Computed values

gas-phase reaction IrCl3 + H2 → IrHCl2 + HCl
functional: ωB97M(2)//ωB97M-V
remark: not checked against measurements; oxidative addition wasn't searched
apparent enthalpy barrier of the single step at 298 K, relative to infinitely separated reactants: 34.6 kJ mol⁻¹

gas-phase reaction Rh(hfac)(cod) + H2 → RhH(cod) + Hhfac, cod: 1,5-cyclooctadiene, hfac: hexafluoroacetylacetonato
functional: r2SCAN-D4//PBE0-D3(BJ)
remark: not checked against measurements; the saddle lies below the separated products; oxidative addition wasn't searched
apparent enthalpy barrier of the single step at 298 K, relative to infinitely separated reactants: 98.0 kJ mol⁻¹

gas-phase reaction ZnHCl → Zn + HCl
functional: CCSD(T)//PBE0-D3(BJ)
remark: not checked against measurements
enthalpy of activation at 298 K (one step): 280.3 kJ mol⁻¹

gas-phase reaction ZnCl(StBu) → ZnCl(SH) + Me2C=CH2
functional: r2SCAN-D4//PBE0-D3(BJ)
remark: not checked against measurements
enthalpy of activation at 298 K (one step): 187.0 kJ mol⁻¹

gas-phase silylation SiH2Cl2 + SiH2Cl2 → SiHCl2SiHCl2 + H2
functional: CCSD(T)//ωB97X-D3(BJ)
remark: not checked against measurements
Δ‡H at 298 K (singlet PES, referenced to separated reactants): 288.3 kJ mol⁻¹

gas-phase reaction MoI4 + NH3 → MoI3(NH2) + HI
functional: ωB97M(2)//PBE0-D3(BJ)
remark: not checked against measurements; the barrier from the reactants' complex may be much higher
apparent enthalpy barrier of the single step at 298 K, relative to infinitely separated reactants: 86.1 kJ mol⁻¹

gas-phase reaction Zn(C2H5)Cl → ZnHCl + C2H4
functional: r2SCAN+rVV10//PBE0-D3(BJ)
remark: the same calculation in ωB97M-V missed its lab check on main-group barriers
activation enthalpy at 298 K (one step): 202.9 kJ mol⁻¹

insertion SiH2Cl2(g) + SiCl2(g) → SiHCl2SiHCl2(g)
functional: PBE0-D3(BJ)//ωB97X-D3(BJ)
remark: the same calculation in ωB97M-V missed its lab check on activation energies
Δ‡H at 298 K (singlet PES, referenced to separated reactants): 45.6 kJ mol⁻¹